Calculations on cubic aluminum vanadate [F-43m] with BLYP+U yield a lowest ω$_{opt}$(Γ) (< 0 if imaginary) of 33.66 cm⁻¹, a mean electronic dielectric constant ε$_∞$ of 2.562, a directionally averaged long-wavelength refractive index of 1.601 and a Δn (n$_e$ − n$_o$) of 0.000. With HSE06+D3(BJ), we obtain for VMoSSe3 [P3m1] (keeping the TaMoSSe3 lattice) a largest atomic spin magnetic moment of 1.193 μ_B. With DFT-HSE06, we obtain for hexagonal Ti$_3$Ru$_3$BP$_2$ [P-62m] (keeping the Sc$_3$Ru$_3$BP$_2$ lattice) a theoretical bandgap of 0.0 eV. Calculations on monoclinic WHfVO$_6$ [P2] with DFT-HSE06 yield a formation enthalpy of -2.5 eV atom⁻¹. With r²SCAN+rVV10, we obtain for orthorhombic SnGeSeTe [Pmn2$_1$] a formation enthalpy of -0.2 eV atom⁻¹. With DFT-r2SCAN, we obtain for orthorhombic TiCu$_3$ [Pmmn] (uniaxially strained by -1.5% along [100]) a lowest ω$_{opt}$(Γ) (< 0 if imaginary) of 118.1 cm⁻¹. Calculations on tetragonal Zr$_2$NiSi$_2$ [P4/mbm] with PET-OMat-S (machine-learned potential) yield a C44 of 119.0 GPa, an isotropic Poisson ratio (VRH) of 0.271, a polycrystalline longitudinal elastic wave velocity v$_l$ of 6.348 km s⁻¹, a v$_t$ (polycrystal) of 3.557 km s⁻¹ and an elastic Debye temperature θ$_D$ of 465.6 K. With HSE06+D3, we obtain for rhombohedral Zr$_3$SeS$_5$ [R3] (+0.5% equibiaxial strain in (0001)) a theoretical bandgap of 1.7 eV.